DFT results

r²SCAN+rVV10 on r²SCAN geometries run on initially clean Cu(111) with 13.7 O atoms added per nm², recoil ejection of Cu from the surface, kick along the outward normal to Cu, 4 Cu-Cu and 2 Cu-O bonds to the surface, 0.93 Å below the highest atom, 0.66 nm² cell at 0 K (remark: the same calculation in r2SCAN missed its lab check on differences between elements' cohesive energies; may be of another electronic state than r2SCAN's) finished: vertical dissociation energy for removing a neutral copper atom at fixed geometry = 5.22 eV
LAK on r²SCAN geometries run on amorphous In-Zn oxide (In:Zn = 1:1), H on metal at interstitial H (charge -1) (remark: such values missed their lab check, which had only other elements; a learned potential made the glass; some sites may ionize in a larger cell; some sites aren't minima in HSE06; some sites include a lasting rearrangement of the glass; most sites probably have a lower form) finished: ²H NQCC magnitude abs(C_Q), averaged over the 9 sites where it is bonded to 1 In and 1 Zn = 0.069 MHz, ²H NQCC magnitude abs(C_Q), averaged over the 3 sites where it is bonded to 1 In and 2 Zn = 0.051 MHz, mean abs(C_Q) of ²H over 5 sites coordinated by 2 Zn = 0.053 MHz
ωB97X-D3(BJ) run on reactant-side complex in the gas-phase protolytic ligand exchange Ti(CH3)Cl3 + (CH3)2NNH2 → Ti(CH3N(CH3)NH)(CH3)Cl2 + HCl, spin multiplicity 1 finished: S − S(separated reactants) at 298 K and 1 bar = -190.1 J/(mol K), Hirshfeld charge of the first reactant fragment = -0.41 e
rev-vdW-DF2 run on dissociation of adsorbed Ir(CH2CHCH2)(CO)3 into adsorbed Ir(CH2CHCH)(CO)3 and H on O-precovered Ir(211) (7.7 O atoms per nm²), 1.82 nm² of surface per periodic cell (remark: this method missed its lab check on clean surfaces' barriers; an adsorbed state may be short-lived; it may split as it lands; a lower path, on which other bonds change too, may exist; the path may rise further; only an estimate, as no saddle converged) finished: forward activation barrier from the adsorbed reactant = 0.87 eV
ωB97M-V/C-PCM//B3LYP-D4 run on cleavage of the In-O bond of an In(OH)2(H2O)-OZn(OH)(H2O)2 model cluster (oxide of In, Ga, Zn or Sn, e.g. IGZO, ITO) by the anion HF2⁻ in water, 3 extra explicit H2O, [etchant] = 1 M, incoming ligand coordinates to the metal first (remark: this method missed its lab check; the metal has fewer neighbors than in many solids, so may react far more easily than its film; the metal may hold too few waters; ωB97M-V's barriers on metals are below measured ones; forms with a further bridge, which can be much lower, were left out) finished: log10 k (Eyring, per bond, k in s⁻¹, 25 °C, 1 M etchant) = 6.1
r2SCAN meta-GGA run on amorphous gallium-zinc oxide (2:1 Ga:Zn), Ga atom (neighbours O at 1.86, 1.87, 1.87 and 1.88 Å; nearest metal Zn at 2.83 Å; 4.24 Å from the defect) at an O vacancy holding one H (charge 0; as H on metal; the missing O was bonded to 2 Ga and 1 Zn; nearest metals Zn at 1.7 Å, Ga at 1.8 Å, Ga at 2.2 Å, Zn at 3.8 Å and Zn at 3.8 Å) (remark: a learned potential made the glass; the structure isn't a minimum in HSE06; it may ionize in a larger cell; this form is never the stable one in HSE06) finished: local s spin magnetization inside the PAW sphere = 0.007 electrons, p-orbital spin population in the atom's PAW sphere = 0.004 electrons, net spin of d character in the atom's projector augmented-wave sphere = 0.001 electrons
HSE06-D3(BJ)//r²SCAN+rVV10 run on YF3(010) + 1 YF3 unit, reaction Y* + 3 F* + 2 Sn(acac)2(g) → YF(acac)2(g) + 2 SnF(acac)(g) at the added Y atom (originally bonded to 6 F), simulation cell with a 1.66 nm² cross-section parallel to the surface (remark: r2SCAN+rVV10 missed its lab check on which materials etch) finished: ΔE_overall per atom removed = 1.60 eV
PBEsol (partly with r²SCAN force constants) + T-matrix run on 3C-silicon carbide [F-43m], C-site Pb (Pb(C)), charge state +3, 3 unpaired electrons (remark: not checked against measurements; the defect's scattering is probably a little low; a charged defect's resonance can depend on the cell's size; leaves out scattering by the defect's spin or reorientation; from a small supercell, whose images affect the defect strongly) finished: lowest frequency of resonant phonon scattering, identified from phase shifts, sharp or broad = 2.3 THz
r2SCAN meta-GGA run on β-silicon nitride, N-site H (H(N)), 2c (threefold axis) N site, charge -2, H relaxed off-site into an interstitial–vacancy pair finished: d(H–Si) for the nearest Si atom among the neighbours of H and of its original site = 1.58 Å, longitudinal spring constant between hydrogen and its nearest silicon atom among the neighbors of its relaxed and initial positions = 6.6 eV/Å², H–Si distance for the 2nd nearest Si atom among the neighbors of H and of its initial site = 1.67 Å, H–Si bond-stretching force constant k (2nd closest Si among the neighbours of H and of its original site) = 1.9 eV/Å², d(H–N) for the nearest N atom among the neighbours of H and of its original site = 2.16 Å, longitudinal spring constant between hydrogen and its nearest nitrogen atom among the neighbors of its relaxed and initial positions = 3.7 eV/Å²
HSE06 hybrid DFT run on non-centrosymmetric orthorhombic ZrO2 (Pca2_1) with a cation-site Al fraction of 12.5%, a compensating O-site vacancy fraction of 3.12% and dopant clustering on adjacent sites, Zr28Al4O62 supercell, cell shape and volume relaxed to zero stress (remark: not checked against measurements) finished: calculated VBM–CBM gap (counting any defect levels) = 5.2 eV
r2SCAN meta-GGA run on ordered Hf0.5Zr0.5O2 [Pc], Ga-La pair (Ga(Hf)–La(Hf)), ferroelectric orthorhombic phase with alternating (001) planes of Hf and Zr, q = -2 (remark: such values missed their lab check) finished: O 1s BE shift vs. defect-free bulk in the initial-state approximation (single atom 4.1 Å from the defect centre, higher-valued of 2 environments at this distance) = -0.45 eV
rev-vdW-DF2//r²SCAN+rVV10 run on aniline adsorbate on the otherwise clean GaSb(110) surface, 0.63 intact molecules per nm² (remark: the same calculation in r2SCAN+rVV10 missed its lab check) finished: ΔE_ads (negative means binding) = -1.04 eV
r²SCAN-D4/SMD//B3LYP-D4 run on the aqueous cleavage of the Ti-O bond of Ti(OH)F2-OTi(OH)3 (a cluster model of TiO2) by HF with H3O⁺, 3 further explicit waters, etchant at 1 mol/L, its parts already together, a path on which the metal first binds the new group (remark: this method missed its lab check; includes the metal's uptake of water; the metal may hold too few waters; forms with a further bridge, which can be much lower, were left out) finished: complexation free energy at 25 °C (reactant complex minus separated reactants) = -43.1 kJ/mol, activation free energy ΔG‡ from the isolated reactants to TS1 at 25 °C (H transfer with formation of the Ti-F bond) = -19.5 kJ/mol, free energy of intermediate 1 (bond not yet cleaved, new ligand other than water bound to the metal) at 25 °C with respect to the separated reactants = -79.1 kJ/mol, relative Gibbs energy of TS2 (2 H transfers, 25 °C, separated reactants = 0) = -44.1 kJ/mol, relative Gibbs energy ΔG of INT2 (bond uncleaved, incoming non-water group bound to the metal, 25 °C, separated reactants as zero) = -52.1 kJ/mol, ΔG‡ for Ti-O bond cleavage via TS3 measured from the separated reactants at 25 °C = -23.6 kJ/mol
HSE06 ΔSCF run on Si3N4-on-silicon system with (001) substrate orientation, N atom (bonded to 3 Si at 1.75 to 1.77 Å; 2.2 Å from the defect's centre; 4.4 Å into the amorphous Si3N4 from the interface) at interstitial H (charge -1; 4.6 Å into the amorphous Si3N4 from the interface) in a stack (remark: atoms' shifts narrowly missed their lab check; one small model of the interface) finished: core-level shift (CLS) of N 1s from its mean binding energy inside the pristine (defect-free) amorphous Si3N4 = -0.27 eV
HSE06 hybrid DFT run on IGZO [P2/m], W-Zn pair (W(In)–Zn(Ga)), Ga and Zn ordered in rows, charge +1, spin 1/2, on the In site with 6 O at a mean 2.19 Å, about C1 symmetry, nucleus: Ga with 5 O at 1.86 to 2.12 Å, 3.64 Å from the atom with the most spin (remark: the isotropic part lacks core polarization) finished: gallium-69 contact hyperfine constant = 32.0 MHz, dipolar hyperfine coupling T(⁶⁹Ga) (A∥ = A_iso + 2T) = 1.41 MHz
r²SCAN+rVV10 run on individual platinum atom adsorbed on the (111) surface of aluminum under an equibiaxial compressive strain of 1.5% finished: energy change on exchange with a surface atom = -0.776 eV
HSE06 hybrid DFT run on beta-gallium oxide [C2/m], Ti-H pair (Ti(Ga)–H(i)), charge +1, spin 1/2, on the Ga site with 6 O at a mean 2.00 Å, about C1 symmetry, nucleus: Ga with 6 O at 1.93 to 2.09 Å, 3.04 Å from the atom with the most spin (remark: the isotropic part lacks core polarization) finished: gallium-69 hyperfine parameter along the principal axis of weakest coupling = 124 MHz, middle principal value of A(⁶⁹Ga) by magnitude = 125 MHz, ⁶⁹Ga principal hyperfine coupling constant (largest in magnitude) = 129 MHz
HSE06 hybrid DFT run on monoclinic zirconia [P2_1/c], C-Ti pair (C(O)–Ti(Zr)), charge +1, spin 1/2, on the O site with 3 Zr at a mean 2.09 Å, about C1 symmetry, nucleus: Zr with 7 O at 2.03 to 2.38 Å, 3.16 Å from the atom with the most spin (remark: hardly checked against measurements for such a metal; this charge is never the stable one; the isotropic part is numerically unsure by about 3 MHz; the isotropic part lacks core polarization) finished: a_iso(⁹¹Zr) = -10.6 MHz
LAK with a full core hole on r²SCAN geometries run on amorphous mixed oxide of indium, gallium and zinc in the atomic proportions 3:2:1, O atom (neighbours In at 2.06 Å (which has 6 O), In at 2.12 Å (5 O), In at 2.13 Å (6 O), In at 2.18 Å (6 O)), pristine, quenched model 1, 1 eV broadening, energies calibrated against the measured ZnO peak (remark: not checked against measurements; a learned potential made the glass) finished: O K-edge XAS peak cross-section (1st of 2 peaks) = 1.05 Mb, O K-edge XANES peak height (absolute cross section, 2nd of 2 peaks) = 0.85 Mb
DFT-LDA run on P21/c monoclinic phase of HfO2 with Ti dopants occupying 12.5% of cation sites, epitaxial constraint: polar phase (111), biaxial strain -2%, orientation of lowest energy for this phase, 1 SQS, Hf28Ti4O64 (remark: not checked against measurements; the monoclinic phase is strongly distorted) finished: relative energy (polar Pca2_1 film = 0) = 6.2 meV per formula unit
r²SCAN+rVV10 run on hydroxylated monoclinic HfO2(001), with 7.6 bridging OH per nm², surface Hf atom (bonded to 6 O, and to N of the adsorbate; 0.9 Å below the adsorbate-free surface's top heavy atom) beside the adsorbed product of the step O-H* + Ta(NtBu)(NEt2)3 → O-Ta(NtBu)(NEt2)2* + HNEt2, coverage 0.95 per nm² (remark: the product may have lower forms) finished: shortest Hf–O bond length = 2.01 Å, d_max(Hf–O) = 2.51 Å, surface–adsorbate Hf–N bond length = 2.55 Å
optB86b-vdW on r²SCAN geometries run on TaN [#189], substitutional Ag impurity at the N site, chemical-potential range limited by precipitation of the pure elements or by vacancies forming spontaneously, without other compounds as competing phases (remark: not checked against measurements; may not be converged with the cell's size) finished: Ag impurity formation energy in the Ta-rich limit, referenced to bulk Ag = 7.49 eV, Ag impurity formation energy in the N-rich limit, referenced to bulk Ag = 10.18 eV
DFT (PBEsol) run on Hf0.5Zr0.5O2:Ho (12.5 cat%) in the monoclinic P21/c phase with compensating V_O on 3.12% of sites, unstressed, disorder represented by a single Hf14Zr14Ho4O62 quasirandom cell finished: ε_r^S (static, mean) = 19.0, smallest principal static relative permittivity, strain-clamped = 16.4, intermediate principal static κ at fixed strain = 19.4, highest principal static k value at fixed strain = 21.3
HSE06 hybrid DFT run on an N dangling bond (backed by two Si) with added F near the interface of Si3N4 on the polar faces of GaN, 1.8 Å into the amorphous Si3N4 from interface 2, the N face, (000-1), of GaN against Si3N4 (remark: one site in one model; the site was built around H, so may be tight; a lower structure may be missing; the passivant doesn't stay bonded at the defect; the defect moves or rebonds away from this site; not checked against measurements) finished: passivation energy ΔE_pass w.r.t. molecular F2 at E_F − E_VBM = E_g/2 in GaN (< 0 if exothermic) = -2.41 eV, passivation reaction energy (negative if exothermic) from HF, releasing 1/2 H2, Fermi level at mid-gap of GaN = 0.50 eV